half-Heusler ScPtSb (F-43m)
functional: r2SCAN
shear modulus μ: 60 GPa
E-modulus: 156 GPa

Sc3GeSe2 (Immm, no. 71)
functional: r2SCAN
shear modulus μ: 57 GPa
E-modulus: 140 GPa

AgNiPd2O6 (C2/m, no. 12)
functional: r2SCAN
shear modulus μ: 27 GPa
E-modulus: 72 GPa

Mg7SiN6 (Ibam, no. 72)
functional: r2SCAN
shear modulus μ: 90 GPa
E-modulus: 220 GPa

HfW15C16 (Fmm2)
functional: r2SCAN
shear modulus μ: 265 GPa
E-modulus: 647 GPa

BaCaSn (Pnma, no. 62)
functional: r2SCAN
shear modulus μ: 20 GPa
E-modulus: 48 GPa

LiTi3Te6 (P-31m, no. 162)
functional: r2SCAN+rVV10
shear modulus μ: 23 GPa
E-modulus: 55 GPa

Cr2Rh4C (P-3m1, no. 164)
functional: r2SCAN
shear modulus μ: 155 GPa
E-modulus: 385 GPa

Tl2Zn3F8 (C2/m, no. 12)
functional: r2SCAN+rVV10
shear modulus μ: 11 GPa
E-modulus: 31 GPa

Sr2SiS4 (P21, no. 4)
functional: r2SCAN+rVV10
shear modulus μ: 20 GPa
E-modulus: 52 GPa

Nb3Bi (Pm-3n)
functional: r2SCAN
shear modulus μ: 70 GPa
E-modulus: 184 GPa

skutterudite IrSb3
functional: r2SCAN+rVV10
shear modulus μ: 70 GPa
E-modulus: 173 GPa